Computed values

We ran HSEsol on the V_P^0 defect in Cu7P [No. 225] (32-atom supercell) and found that its electronic density of states near the Fermi level (within about 0.4 eV) is 0.228 states/eV per atom. When the Sc_Ca defect in CaYPd4In2 [No. 187] (on 1 of 4 sublattice sites) is calculated with SOGGA, the electronic density of states near the Fermi level (within about 0.4 eV) is 0.540 states/eV per atom. We ran SevenNet-l3i5 (machine-learned potential) on YTaN2O(110) surface [No. 62] (9.2 Å slab) and found that its surface formation energy is 1.51 J m-2. We ran r2SCAN+SOC on the In_Si defect in Co2HfSi2 [No. 139] (on 1 of 10 sublattice sites) (remark: doubtful: it includes the strain energy of another functional's geometry) and found that its substitution energy E_sub is 3.14 eV. We ran GGA-PBEsol on the As_Se defect (site 1 of 2) in β-SeO2 [No. 26] (on 1 of 8 sublattice sites) and found that its calculated maximum bandgap in the neighbourhood of the Fermi energy is 2.380 eV and its calculated energy gap between occupied and unoccupied states is 0.351 eV. When CoPtCu [No. 107] is calculated with EAM (force field), the softest optical mode frequency at q = 0 (negative if unstable) is 121.7 cm-1. When InGa3AsSb3 [Amm2] is calculated with r²SCAN, the calculated band-gap energy is 0.16 eV. We ran GGA-PBEsol on a neutral In-on-Ga antisite (site 2 of 2) in In2Ga2Al3P7 [P1] (28-atom cell, from the pure elements) and found that its E_f is 0.41 eV. We ran GGA-PBEsol on the P_i^0 defect in Ga3P2As [No. 12] (36-atom supercell, elemental reference states) and found that its E_f is 2.54 eV. We ran r2SCAN+D4 on the V_Ga^0 defect (next to 4 As) in ordered GaAs0.75Sb0.25 [No. 25] (32-atom supercell) (remark: doubtful: the moment doesn't fit the electron count, so bands are partly filled on this k-mesh) and found that its total magnetic moment per cell is 1.652 Bohr magnetons and its highest spin moment of any atom is 0.238 Bohr magnetons. We ran GW (G0W0@r2SCAN) on the Rb_Au^0 defect in Rb3K2AuBi2 [No. 166] (32-atom supercell) and found that its calculated maximum bandgap in the neighbourhood of the Fermi energy is 0.721 eV and its calculated energy gap between occupied and unoccupied states is 0.721 eV. We ran r2SCAN+D3(BJ)-ATM on a vanadium-for-Cd substitution (site 2 of 2) in ordered Mg0.2Cd0.4Hg0.4Te [No. 8] (on 1 of 6 sublattice sites) and found that its total magnetic moment per cell is 3 Bohr magnetons and its highest spin moment of any atom is 2.642 Bohr magnetons. When Cr2C(11-20) surface [No. 166] (6.9 Å slab) is calculated with WC (remark: doubtful), the vacuum work function is 4.03 eV. We ran r2SCAN+D3(BJ) on the O_S defect (site 2 of 6) in ScAs3S6 [No. 11] (on 1 of 24 sublattice sites) and found that its unit-cell parameter a is 10.87 Å, its lattice constant b is 3.507 Å, its lattice parameter c is 11.36 Å, its average distance from the dopant site to its 2 nearest neighbors is 1.882 Å and its change in cell volume per atom is -0.427 %. When Ga3Al2B3P8 [No. 16] is calculated with MACE-MPA-0 (machine-learned potential), the formation energy from the elements is -0.25 eV atom⁻¹. We ran GGA-PBEsol on AgAuS2 [P21/c] and found that its bulk modulus B is 43 GPa.